| compound | space group | system | functional | remark | result |
|---|---|---|---|---|---|
| HfSiO4 | I41/amd | B on Si's site next to a vacancy of O, in its lowest form at each charge | HSEsol | not checked against measurements | (1+/0) CTL above the VBM 4.89 eV; pressure dependence of the (+1/0) level above E_V, d(E_T − E_V)/dP -2 meV/GPa; shift per unit pressure of the (+1/0) trap depth measured from the conduction band edge, E_C − E_T 24 meV/GPa |
| In substituting for Se in free-standing monolayer InSe | - | - | rev-vdW-DF2 | the same atoms are lower as another defect; such values missed their lab check | (2+/1+) CTL above the VBM -0.33 eV; (2+/1+) CTL below the CBM 1.79 eV; defect level ε(+2/+1) with respect to the vacuum level -6.49 eV; (1+/0) CTL above the VBM 0.03 eV; (1+/0) CTL below the CBM 1.44 eV; defect level ε(+1/0) with respect to the vacuum level -6.13 eV |
| 2H-WTe2 (monolayer, free-standing), defect: V_W | - | - | hybrid DFT (HSE06) | the defect holds the carrier little better than the perfect sheet does; such values missed their lab check | (1-/2-) CTL above the VBM 1.63 eV; (1-/2-) CTL below the CBM -0.11 eV; defect level ε(-1/-2) with respect to the vacuum level -3.36 eV |
| magnesium oxide | - | substitutional Ba impurity at the Mg site (BaMg) | r2SCAN with HSE06 band edges + a polaron self-interaction correction | the host's gap may be too narrow | (1+/0) CTL above the VBM 1.25 eV; (1+/0) CTL below the CBM 5.29 eV |
| h-boron nitride | - | substitutional As impurity at the B site (AsB) | DD-RSH-CAM | - | (0/2-) CTL above the VBM 6.08 eV; (0/2-) CTL below the CBM 0.65 eV |
| hafnium oxide | P42/nmc | Ni interstitial defect (Ni_i) | hybrid DFT (HSE06) | a lower state may be missing; less sure for a partly filled d or f shell; the host's gap may be too narrow; this method missed its lab check | (2+/1+) CTL above the VBM 3.66 eV; (2+/1+) CTL below the CBM 2.65 eV; (1+/2-) CTL above the VBM 5.11 eV; (1+/2-) CTL below the CBM 1.21 eV |
| beta-silicon nitride | - | N vacancy (VN), N site, CN = 3 (Si), d_avg = 1.74 Å, M = 1 μB (q = -2), 0 μB (q = -3) | HISS | this method missed its lab check | (2-/3-) CTL above the VBM 6.09 eV; (2-/3-) CTL below the CBM 0.54 eV |
| 4H-silicon carbide | - | O interstitial defect paired with an O interstitial defect (O_i–O_i), ground-state configuration in each charge state | DFT (r2SCAN) | not checked against measurements | (0/2-) CTL above the VBM 1.89 eV; pressure dependence of the (0/-2) level above E_V, d(E_T − E_V)/dP 3 meV/GPa; shift per unit pressure of the (0/-2) trap depth measured from the conduction band edge, E_C − E_T -1 meV/GPa |
| silicon | - | substitutional In dopant paired with a substitutional Au dopant (InSi–AuSi), N↑ − N↓ equivalent to 2 μB at q = 0 and 1 μB at q = -1 | HISS | the spin is unsure; this method missed its lab check | (0/1-) CTL above the VBM 0.80 eV; (0/1-) CTL below the CBM 0.62 eV |
| O interstitial in amorphous InGaZnO4 | - | local structure when q = 0: peroxide unit, one O bound to Ga/Ga at 1.91/2.08 Å, the other to Zn/In at 2.00/2.17 Å | hybrid DFT (HSE06) | a learned potential made the glass; not checked against measurements, and a related check on crystals missed; one site in one model; includes a lasting rearrangement of the glass | (0/2-) CTL above the VBM 1.38 eV |
| YAG (YAG) | Ia-3d | substitutional La impurity at the Al site (LaAl), at the 16a Wyckoff position with 6 O nearest neighbours, average distance 1.92 Å | hybrid DFT (HSE06) | less sure for a partly filled d or f shell; a charge may not be stable; the host's gap may be too narrow | (1+/0) CTL above the VBM 0.40 eV; (1+/0) CTL below the CBM 5.90 eV |
| wurtzite AlN | P63mc | interstitial N next to interstitial N, in its lowest form at each charge | DFT (r2SCAN) | not checked against measurements | (1+/0) CTL above the VBM 1.90 eV; pressure dependence of the (+1/0) level above E_V, d(E_T − E_V)/dP -4 meV/GPa; shift per unit pressure of the (+1/0) trap depth measured from the conduction band edge, E_C − E_T 46 meV/GPa |